Simulation summary

- MgCrRhS4 (Imma): r²SCAN magnetic moment per atom 0.00 μB per atom
- Al1 F5 H1 K2 O1 (P2, no. 3): r²SCAN+rVV10 magnetic moment per atom 0.00 μB per atom
- Ca2Pd6Al (Fm-3m): r²SCAN E_form -0.71 eV per atom
- ZnBe3Se4 (P-43m): r²SCAN magnetic moment per atom 0.00 μB per atom